With PBEsol ΔSCF on r2SCAN geometries, we obtain for a substitutional Rh impurity at the Hf site (RhHf) in monoclinic hafnium oxide (space group P2_1/c) (charge -1, atom: O with 3 Hf at 2.06 to 2.11 Å, 2.8 Å from the defect) (remark: such values missed their lab check) an oxygen 1s core-electron binding energy minus its value at the same site in the defect-free lattice of -0.90 eV and an O 1s core-level binding energy shift relative to the average over O sites in the perfect crystal of -0.66 eV.
With PBEsol ΔSCF on r2SCAN+rVV10 geometries, we obtain for an O atom (in MoO2; bonded to Mo) of the adsorbed product of the step MoO2Cl* → MoO2* + Cl* (earlier: MoO2Cl2 dissociates at its bond to Cl) on Co(0001) (clean surface) (coverage 1.19 per nm²) (remark: not checked against measurements; the product may have lower forms) an O 1s CLS vs. Mo-bonded O in gas-phase MoO2Cl2 (WF of the adsorbate-free surface added) of -3.79 eV.
With r2SCAN ΔSCF on HSE06 geometries, we obtain for an O atom (bonded to 2 Si at 1.71 to 1.77 Å and 1 Hf at 2.13 Å; 1.5 Å from the defect's centre; 0.7 Å into the amorphous SiO2 from the interface) at an O vacancy (charge +2; 0.3 Å into the amorphous HfO2 from the interface) in a stack of amorphous HfO2 on amorphous SiO2 (remark: atoms' shifts narrowly missed their lab check; one small model of the interface; includes a wider rearrangement of the stack; atoms move off their sites) a change in the same atom's O 1s binding energy on introducing the defect of 3.45 eV.
With r2SCAN ΔSCF on HSE06 geometries, we obtain for an O atom (bonded to 2 Si at 1.64 Å with an angle of 131°; 3.1 Å from the defect's centre; 0.9 Å into the amorphous SiO2 from the interface at the Si face (0001) of 4H-SiC) at a regular C-C bond with added H (charge 0; spin moment 1 μB; 1.0 Å into the 4H-SiC from the interface at the Si face (0001) of 4H-SiC) in a stack of SiO2 on the polar faces of 4H-SiC (model 4) (remark: atoms' shifts narrowly missed their lab check; one small model of the interface; the mean of any spin-split line; the passivant doesn't stay bonded at the defect; the named bond stays whole, and another breaks) a change in the same atom's O 1s binding energy on introducing the defect of 0.05 eV.